With harmonic transition-state theory on r2SCAN+rVV10//rev-vdW-DF2, we obtain for *N₂H₄ + *F → *NH₂NH + *HF on Mo(110) (remark: the same calculation in rev-vdW-DF2 missed its lab check on barriers; a lower minimum lies just before the saddle) a log10 of the forward rate constant in s⁻¹ (200 °C, per site at unit coverages) of 4.5, a log10 of the forward rate constant in s⁻¹ (300 °C, per site at unit coverages) of 5.8 and a log10 of the forward rate constant in s⁻¹ (400 °C, per site at unit coverages) of 6.8.
With harmonic transition-state theory on rev-vdW-DF2, we obtain for breakdown of CH₃NH₂ already adsorbed on ruthenium (0001) into CH₃* and NH₂* (remark: this method missed its lab check on barriers) a log10 of the forward rate constant in s⁻¹ (200 °C) of -6.5, a log10 of the forward rate constant in s⁻¹ (300 °C) of -3.0, a log10 of the forward rate constant in s⁻¹ (400 °C) of -0.5, a log10 of the backward rate constant in s⁻¹ (300 °C, per site at unit coverages) of -7.7 and a log10 of the reaction probability per collision from the gas (300 °C) of -8.2.